Simulation summary

PbSiCSn (Pmm2), constrained to the GeSiCSn lattice by DFT-PBE => average nearest-neighbor distance ⟨d_NN⟩ 2.110 angstrom, avg. NN distance at the Pb site (2 neighbors) 2.531 angstrom
NaLaZr2O6 (Imm2), +2% [010] uniaxial strain, lateral dimensions fixed by DFT-PBEsol => average nearest-neighbor distance ⟨d_NN⟩ 2.151 angstrom, smallest first-neighbour distance of zirconium 2.076 angstrom, maximum first-shell bond length around zirconium 2.165 angstrom
Hf3TiC4 (Cmmm), applied [010]–[100] shear of +1.5% by DFT-PBE => average nearest-neighbor distance ⟨d_NN⟩ 2.272 angstrom, smallest first-neighbour distance of hafnium 2.288 angstrom, maximum first-shell bond length around hafnium 2.323 angstrom
PbCaTi2O6 (I-42m), constrained to the PbCaHf2O6 lattice by DFT (r2SCAN) => average nearest-neighbor distance ⟨d_NN⟩ 2.167 angstrom, avg. NN distance at the Ti site (6 neighbors) 2.039 angstrom
titanium(IV) oxide (P4_2/mnm), constrained to the SnO2 lattice by DFT (r2SCAN) => average nearest-neighbor distance ⟨d_NN⟩ 2.055 angstrom, avg. NN distance at the Ti site (6 neighbors) 2.065 angstrom
cobaltous bromide, atomically thin sheet, constrained to the CoCl2 lattice by DFT (r2SCAN) => average nearest-neighbor distance ⟨d_NN⟩ 2.539 angstrom, thickness excluding van der Waals radii 3.017 angstrom, avg. NN distance at the Br site (3 neighbors) 2.539 angstrom
CaHgOS (P6_3mc), +1.6% (0001) biaxial strain, out-of-plane dimension fixed by DFT (r2SCAN) => average nearest-neighbor distance ⟨d_NN⟩ 2.325 angstrom, smallest first-neighbour distance of sulfur 2.609 angstrom, maximum first-shell bond length around sulfur 2.609 angstrom
MoTe2, sheet by DFT-PBEsol => average nearest-neighbor distance ⟨d_NN⟩ 2.714 angstrom, thickness excluding van der Waals radii 3.617 angstrom, lattice parameter a 3.505 angstrom, avg. NN distance at the Te site (3 neighbors) 2.714 angstrom
CdZnSn2O6 (R3), applied [11-20]–[0001] shear of +3% by DFT-PBE => average nearest-neighbor distance ⟨d_NN⟩ 2.083 angstrom, smallest first-neighbour distance of oxygen 2.058 angstrom, maximum first-shell bond length around oxygen 2.441 angstrom
ScSnSe2I (I-4m2), +3% [001] uniaxial strain, lateral dimensions fixed by DFT-PBE => average nearest-neighbor distance ⟨d_NN⟩ 2.813 angstrom, smallest first-neighbour distance of scandium 2.632 angstrom, maximum first-shell bond length around scandium 2.632 angstrom
PbSnTi2O6 (P4/mmm), constrained to the PbSnZr2O6 lattice by DFT-PBEsol => average nearest-neighbor distance ⟨d_NN⟩ 2.234 angstrom, avg. NN distance at the Ti site (6 neighbors) 2.068 angstrom
BSb, sheet by DFT (r2SCAN) => average nearest-neighbor distance ⟨d_NN⟩ 2.148 angstrom, thickness excluding van der Waals radii 0.000 angstrom, lattice parameter a 3.721 angstrom, avg. NN distance at the Sb site (3 neighbors) 2.148 angstrom
ZrSnSe2Te2, atomically thin sheet by DFT-PBEsol => average nearest-neighbor distance ⟨d_NN⟩ 2.740 angstrom, thickness excluding van der Waals radii 3.425 angstrom, lattice parameter a 3.822 angstrom, unit-cell parameter b 6.942 angstrom, avg. NN distance at the Sn site (6 neighbors) 2.866 angstrom
BiMnO2S (P4mm), constrained to the BiCoO2S lattice by DFT-PBE => average nearest-neighbor distance ⟨d_NN⟩ 2.107 angstrom, avg. NN distance at the Mn site (5 neighbors) 2.013 angstrom
YGaAlN3 (Amm2), constrained to the YScAlN3 lattice by DFT-PBEsol => average nearest-neighbor distance ⟨d_NN⟩ 2.069 angstrom, average first-shell bond length around the Ga site 2.213 angstrom
SnGe (P3m1), -3.6% uniaxial strain along [0001], other dimensions held by DFT-PBEsol => average nearest-neighbor distance ⟨d_NN⟩ 2.571 angstrom, smallest first-neighbour distance of germanium 2.455 angstrom, maximum first-shell bond length around germanium 2.619 angstrom
BaPbZr2O6 (I4mm), constrained to the BaPbTi2O6 lattice by DFT-PBEsol => average nearest-neighbor distance ⟨d_NN⟩ 2.096 angstrom, avg. NN distance at the Zr site (5 neighbors) 1.982 angstrom
WHfS3Se, atomically thin sheet, constrained to the WMoS3Se lattice by DFT-PBE => average nearest-neighbor distance ⟨d_NN⟩ 2.450 angstrom, thickness excluding van der Waals radii 3.426 angstrom, avg. NN distance at the Hf site (6 neighbors) 2.516 angstrom
FeCoNi (Imm2), +2% [100] uniaxial strain, lateral dimensions fixed by DFT-PBEsol => average nearest-neighbor distance ⟨d_NN⟩ 2.473 angstrom, smallest first-neighbour distance of cobalt 2.480 angstrom, maximum first-shell bond length around cobalt 2.495 angstrom
V2Si3Ge (Amm2), constrained to the W2Si3Ge lattice by DFT-PBEsol => average nearest-neighbor distance ⟨d_NN⟩ 2.595 angstrom, avg. NN distance at the V site (10 neighbors) 2.634 angstrom
Sm123 (Pmmm), +2.4% (001) biaxial strain, out-of-plane dimension fixed by DFT-PBEsol => average nearest-neighbor distance ⟨d_NN⟩ 2.111 angstrom, smallest first-neighbour distance of barium 2.788 angstrom, maximum first-shell bond length around barium 2.991 angstrom
MoSeTe (P3m1), applied [11-20]–[0001] shear of +4.5% by rev-vdW-DF2 => average nearest-neighbor distance ⟨d_NN⟩ 2.607 angstrom, smallest first-neighbour distance of tellurium 2.715 angstrom, maximum first-shell bond length around tellurium 2.724 angstrom
Zr2Se3Te, sheet by DFT-PBE => average nearest-neighbor distance ⟨d_NN⟩ 2.722 angstrom, thickness excluding van der Waals radii 3.603 angstrom, lattice parameter a 3.755 angstrom, unit-cell parameter b 6.510 angstrom, avg. NN distance at the Zr site (6 neighbors) 2.779 angstrom
NaLiTaVO6 (R3), +2.4% (11-20) biaxial strain, out-of-plane dimension fixed by DFT (LDA) => average nearest-neighbor distance ⟨d_NN⟩ 1.886 angstrom, smallest first-neighbour distance of vanadium 1.730 angstrom, maximum first-shell bond length around vanadium 1.750 angstrom
Pb3ZrTi2O9 (Pmm2), +1% biaxial strain in the (001) plane, other dimensions held by DFT-PBEsol => average nearest-neighbor distance ⟨d_NN⟩ 2.022 angstrom, smallest first-neighbour distance of titanium 1.750 angstrom, maximum first-shell bond length around titanium 2.033 angstrom
TaNbTiN3 (P-6m2), +2% [11-20] uniaxial strain, lateral dimensions fixed by DFT-PBE => average nearest-neighbor distance ⟨d_NN⟩ 2.180 angstrom, smallest first-neighbour distance of tantalum 2.178 angstrom, maximum first-shell bond length around tantalum 2.231 angstrom
MgZnO2 (Pmn21), +1% biaxial strain in the (001) plane, other dimensions held by DFT-PBEsol => average nearest-neighbor distance ⟨d_NN⟩ 1.962 angstrom, smallest first-neighbour distance of oxygen 1.960 angstrom, maximum first-shell bond length around oxygen 2.042 angstrom
indium monoiodide, atomically thin sheet, uniaxially strained in-plane by -0.5%, normal to a shortest lattice vector by DFT-PBE => average nearest-neighbor distance ⟨d_NN⟩ 3.241 angstrom, thickness excluding van der Waals radii 3.447 angstrom, smallest first-neighbour distance of indium 3.241 angstrom, maximum first-shell bond length around indium 3.497 angstrom, in-plane strain perpendicular to the loading direction 0.337 %
CdGeI6, atomically thin sheet, isotropic in-plane strain of -0.8% by DFT-PBEsol => average nearest-neighbor distance ⟨d_NN⟩ 2.777 angstrom, thickness excluding van der Waals radii 3.285 angstrom, smallest first-neighbour distance of iodine 2.754 angstrom, maximum first-shell bond length around iodine 2.933 angstrom
Ta2NbN3 (P-62m), -1.5% biaxial strain in the (0001) plane, other dimensions held by DFT-PBE => average nearest-neighbor distance ⟨d_NN⟩ 2.212 angstrom, smallest first-neighbour distance of tantalum 2.209 angstrom, maximum first-shell bond length around tantalum 2.218 angstrom
MoCoB (Pnma), +1% (010) biaxial strain, out-of-plane dimension fixed by DFT-PBE => average nearest-neighbor distance ⟨d_NN⟩ 2.188 angstrom, smallest first-neighbour distance of boron 2.083 angstrom, maximum first-shell bond length around boron 2.446 angstrom
hafnium zirconate (I-4m2), constrained to the HfTiO4 lattice by DFT-PBE => average nearest-neighbor distance ⟨d_NN⟩ 2.005 angstrom, avg. NN distance at the Zr site (6 neighbors) 2.043 angstrom